Calculated properties

Compound	Case	Method	Largest displacement in the slab (as the fragment of 1 Al and 1 Cl comes clear) [Å]
chlorinated α-Al2O3(0001), with 5.1 terminal Cl and 5.1 bridging OH per nm²	recoil ejection of AlCl from the surface, kick along the outward normal to the group fragment of 1 Al and 1 Cl as a whole, which has 3 Al-O bonds to the surface and whose Al lies 2.09 Å below the highest atom, 1.37 nm² cell at 0 K, one trajectory after a recoil of 20.64 eV	r2SCAN molecular dynamics	0.51